Calculations on gaseous SnF(NH2)3 (name: triamidofluorotin) with PBE0-D3(BJ)//ωB97X-D3(BJ) (remark: not checked against measurements) yield a vertical ionization energy of 9.70 eV, an adiabatic ionization energy of 8.85 eV, an adiabatic electron affinity of 0.54 eV and an anion vertical detachment energy of 2.01 eV.

With HSE06 on r²SCAN geometries, we obtain for an H atom (neighbours Zn at 1.79 Å (which has 4 O), Ga at 1.95 Å (5 O); nearest O at 2.37 and 2.49 Å) at interstitial H (charge 0; as H on metal; nearest metals Zn at 1.8 Å, Ga at 1.9 Å, Ga at 2.8 Å, Ga at 2.8 Å and Zn at 3.1 Å) in amorphous In-Ga-Zn oxide (In:Ga:Zn = 1:3:2) (remark: a learned potential made the glass; this form is never the stable one in HSE06) an isotropic ¹H hyperfine coupling of 845 MHz, a principal ¹H hyperfine value (smallest in size) of 842 MHz, a principal ¹H hyperfine value (middle in size) of 843 MHz and a principal ¹H hyperfine value (largest in size) of 850 MHz.

Calculations on polar orthorhombic (Pca21) HfO2 with La on 6.25% of the cation sites, Y on 6.25% of the cation sites and compensating vacancies on 3.12% of the O sites (stress-free, one quasi-random Hf28La2Y2O62 cell, single domain, axis 1 the long one and 3 along the polarization as counted from fluorite) with r2SCAN meta-GGA (remark: not checked against measurements) yield an elastic constant C11 of 348 GPa, an elastic constant C22 of 380 GPa, an elastic constant C33 of 384 GPa, an elastic constant C23 of 133 GPa, an elastic constant C13 of 114 GPa and an elastic constant C12 of 142 GPa.

Calculations on ring-C5 adsorbed on Ir(111) (ring-C5: a ring of bare carbon atoms) with rev-vdW-DF2 yield a shortest bond from adsorbate C to surface Ir of 2.02 Å and a longest C-C bond length within the adsorbate of 1.60 Å.

Calculations on the reaction O-Mo(NMe2)3* → O-MoH(NMe2)2* + MeN=CH2 (β-hydride elimination; following O-H* + Mo(NMe2)4 → O-Mo(NMe2)3* + HNMe2; the grafted Mo is bonded to one O of the surface) on α-cristobalite SiO2(101) with 4.9 single silanols per nm² (1.63 nm² cell) with rev-vdW-DF2//r²SCAN+rVV10 (remark: not checked against measurements; a structure isn't fully relaxed) yield an overall barrier (largest rise from any state to a later one, desorption included) of 2.02 eV.

With r2SCAN meta-GGA, we obtain for the recoil ejection of N from the surface of rearranged form of bare β-Si3N4(0001) (kick 25° from the outward normal at a random open azimuth to the N atom, which has 2 N-Si bonds to the surface and is outermost, 1.50 nm² cell at 0 K) a mean length of its N-Si bonds to the surface (before the kick) of 1.65 Å, a Bader charge of the kicked N (before the kick) of -2.13 e and a mean Bader charge of the Si bonded to it (before the kick) of 2.95 e.

Calculations on a C atom (in C2H6In; bonded to 3 H and In; one of 2 alike) of reacted InMe3 (split into C2H6In (on O) and CH3 (on Al)) on amorphous Al2O3 with 7.2 OH groups/nm² (at a coverage of 0.90/nm²) with PBEsol ΔSCF on r²SCAN+rVV10 geometries (remark: not checked against measurements; one small patch, and a learned potential made the glass; the surface is metastable, as it has a lower form; other products may be lower) yield a core-level C 1s binding-energy shift (relative to C bonded to 3 H and In in gaseous InMe3) of -0.87 eV.

Calculations on zinc blende AlN with B on 16.7% of the cation sites and Y on 16.7% of the cation sites (stress-free, one quasi-random Al32B8Y8N48 cell) with DFT (PBEsol) (remark: not checked against measurements) yield a lattice constant a of 4.415 Å.

With RPBE, we obtain for C [Fd-3m] (under uniaxial tension along [210], all other stress components relaxed) a true tensile stress (at 15% tensile strain) of 105.2 GPa and a true tensile stress (at 17.5% tensile strain) of 112.4 GPa.

Calculations on gaseous MoO2Cl(OtBu) (name: (tert-butoxo)chlorodioxomolybdenum) with ωB97M-V without VV10//ωB97X-D3(BJ) (remark: not checked against measurements) yield a mean static electronic polarizability of 16.6 Å³.

Calculations on a Hf atom (bonded to 5 O at 1.99 to 2.13 Å; 2.1 Å from the defect's centre; 3.1 Å into the monoclinic HfO2(010) from the electrode's outer plane) at an O vacancy (1.6 Å into the monoclinic HfO2(010) from the electrode's outer plane) in a stack of monoclinic HfO2(010) sandwiched between TiN(001) electrodes with an excess of 7.5 O atoms/nm² with PBEsol ΔSCF on r²SCAN geometries (remark: atoms' shifts narrowly missed their lab check; one small model of the interface; a lower structure may be missing; a final state screened by an electron from the metal, up to 1 eV under the poorly screened one; the frozen core made Hf's shifts 21% too large in test molecules) yield a core-level Hf 4f binding-energy shift (relative to the same atom without the defect) of 0.30 eV, an initial-state part of the Hf 4f shift (relative to the same atom without the defect) of 0.48 eV and a final-state (screening) part of the Hf 4f shift (relative to the same atom without the defect) of -0.18 eV.

With r²SCAN+rVV10, we obtain for trimethoxy(propyl)silane adsorbed on amorphous Ta2O5 with 4.7 OH per nm² (1.27 nm² cell) (remark: one patch of a glass that a learned potential made; the slab has a lower form) a change in the cell's dipole moment on adsorption (positive if its positive end points outward) of 0.02 e Å, a zero-point correction to the adsorption energy of 0.10 eV and a harmonic entropy of adsorption (250 °C, 1 bar) of -259 J/(mol K).

Calculations on the oxidative addition reaction Rh(CH2CHCH2)(CO) + NH3 → RhH(CH2CHCH2)(NH2)(CO) in the gas phase with transition-state theory with Eckart tunneling on ωB97M-V//ωB97X-D3(BJ) (remark: this method missed its lab check on rates; may be far slower at low pressure; the pair may be trapped as a complex) yield a log10 of the rate constant in cm³ molecule⁻¹ s⁻¹ (100 °C, high-pressure limit) of -18.6, a log10 of the rate constant in cm³ molecule⁻¹ s⁻¹ (200 °C, high-pressure limit) of -17.6, a log10 of the rate constant in cm³ molecule⁻¹ s⁻¹ (300 °C, high-pressure limit) of -16.9 and a log10 of the rate constant in cm³ molecule⁻¹ s⁻¹ (400 °C, high-pressure limit) of -16.4.

Calculations on SiGe (F-43m) with Al on 6.25% of the Si sites (1.5×10²¹ cm⁻³) (ordered alloy, periodic array of neutral dopants, at the undoped r2SCAN lattice, no spin-orbit coupling) with HSE06 on r²SCAN geometries (remark: not checked against measurements) yield a number of free holes per dopant of 1 and a calculated band gap of the undoped host of 1.091 eV.

With PBEsol + transition-state theory with r²SCAN vibrations, we obtain for IrSi [Pnma] (0.2 at.% excess Si) (remark: the same calculation in r2SCAN missed its lab check on diffusion in compounds; the perfect crystal would probably distort at 0 K; a lower path may exist; the crystal distorts easily, so it may depend on the cell; may not be converged with the cell's size) a Arrhenius activation energy at 300 °C of the net-transport (not tracer) diffusivity of whole formula units (along b) of 2.63 eV, a log10 of the net-transport (not tracer) diffusivity of whole formula units in cm²/s at 100 °C (along b) of -41.6, a log10 of the net-transport (not tracer) diffusivity of whole formula units in cm²/s at 300 °C (along b) of -29.2 and a log10 of the net-transport (not tracer) diffusivity of whole formula units in cm²/s at 400 °C (along b) of -25.8.

With PBE0-D3(BJ) on r²SCAN+rVV10 geometries, we obtain for the reaction Si-N + H2O → Si-OH + H-N of one molecule with one Si-N bond in amorphous SiBCN with 8% H (modelled as Si28B24N54C8H10) (at one 1.81 Å bond picked for a low product, with the attacked Si bonded to 4 N, and the leaving N to 2 B and 1 Si at angles of 98° and 110° to the bond) (remark: the glass is a bond-switching model; this glass's gap and easiest reactions may be those of defects; the molecule splits at another bond first) a calculated gap of the cell at Γ (in the product) of 4.30 eV.